First-principles data

According to PBEsol, the band of the O-H stretch of hydrogen-bonded OH bonded to Si (2 modes per cell) at the reacting site before the step Hf-O-H* + SiH(NMe2)3 → Hf-O-SiH(NMe2)2* + HNMe2 (earlier: HfCl4 binds at O-H and loses Cl as HCl, then H2O replaces the grafted group's Cl with OH, releasing HCl (three times)) on hydroxylated (101) face of α-cristobalite SiO2 with 4.9 OH nm⁻² present as single silanols (1.6 nm² cell) (remark: such values missed their lab check in r2SCAN+rVV10) has a harmonic wavenumber (intensity-weighted mean) of 3069 cm-1.
At the r²SCAN level, cleavage on the (100) plane of ZnTe (F-43m) (cut between atomic planes 1.53 Å apart, with Zn outermost on one side and Te on the other) (remark: may depend on the slab's thickness) shows a rigid separation energy (rigidly separated, far apart) of 2.746 J/m².